Computed values

DFT-LDA run on α-PbO2-type TiO2 with 1 Y for Ti and 1 V for Ti in 16 formula units, lowest arrangement found, stress-free (remark: the same calculation in r2SCAN+rVV10 missed its lab check; the rutile cell can't hold a distortion that may lower it; these methods wrongly put other TiO2 phases below rutile; the α-PbO2-type cell's phonons weren't tested) finished: total energy referenced to the rutile polymorph = -43.8 meV per formula unit
HSE06 on r2SCAN+rVV10 geometries run on α-PbO2-type TiO2 with 1 La for Ti and 1 P for Ti in 16 formula units, lowest arrangement found, stress-free (remark: the same calculation in r2SCAN+rVV10 missed its lab check; the rutile cell is partly reconstructed; the rutile cell can't hold a distortion that may lower it; the α-PbO2-type cell is partly reconstructed; these methods wrongly put other TiO2 phases below rutile; the α-PbO2-type cell's phonons weren't tested) finished: total energy referenced to the rutile polymorph = -40.4 meV per formula unit
DFT-LDA run on α-PbO2-type TiO2 co-doped with 1 La on Ti sites and 1 Cl on O sites in 16 formula units, lowest arrangement found, stress-free (remark: the same calculation in r2SCAN+rVV10 missed its lab check; the rutile cell can't hold a distortion that may lower it; the α-PbO2-type cell is partly reconstructed; these methods wrongly put other TiO2 phases below rutile; the α-PbO2-type cell's phonons weren't tested) finished: total energy referenced to the rutile polymorph = -47.2 meV per formula unit
r2SCAN+rVV10 run on α-PbO2-type TiO2 with 4 Sb for Ti and 1 Ti vacancy in 16 formula units, lowest arrangement found, stress-free (remark: this method missed its lab check; the rutile cell can't hold a distortion that may lower it; these methods wrongly put other TiO2 phases below rutile; the α-PbO2-type cell's phonons weren't tested) finished: total energy referenced to the rutile polymorph = 17.3 meV per formula unit